Calculated properties

DD-PBE0 on HSE06 geometries predicts that Mg on Si's site next to Si on C's site in 4H-SiC in P63mc (4H polytype, charge +1, spin 1/2, on the hexagonal site of Si and the quasi-cubic site of C, about Cs symmetry, nucleus: Si with 3 C at 1.87 to 1.90 Å and 1 Si at 2.30 Å, 2.3 Å from the atom with the most spin) (remark: this charge is never the stable one; the isotropic part lacks core polarization) has an isotropic ²⁹Si hyperfine parameter A_iso of 9.29 MHz and a ²⁹Si anisotropic hyperfine parameter b (with A∥ = a + 2b) of 0.41 MHz.